Simulation summary

DFT (r2SCAN) gives Zn2PdRh in Fm-3m a formation energy of -0.6 eV per atom.
DFT (r2SCAN) gives Hg2TlLi3Te4 in I-4m2 a net magnetic moment of 0.0 μB per atom.
DFT (r2SCAN) predicts that Pd2RuNb in P4/mmm has a shear modulus of 108 GPa and a Young's modulus of 280 GPa.
DFT (r2SCAN) predicts that LaCoPtAl5 in Imm2 has a volume of 18 Å³ per atom.
r²SCAN+U predicts that FeMn2F6 in C2/m (remark: the magnetic order is undecided) has a largest atomic moment of 4.24 μB, a magnetisation of 0.00 T and a lead of parallel spins over the best other order of -14 meV per magnetic atom.
DFT (r2SCAN) gives Co2LuTlO6 in Pmc2_1 a shear modulus of 103 GPa and a Young's modulus of 267 GPa.
r²SCAN+D4 gives C2N2S2 in Fdd2 a formation energy of 0.6 eV per atom.
r²SCAN+U predicts that NiBO3 in Cmcm has a largest atomic moment of 1.79 μB, a magnetisation of 0.00 T and a lead of parallel spins over the best other order of -9 meV per magnetic atom.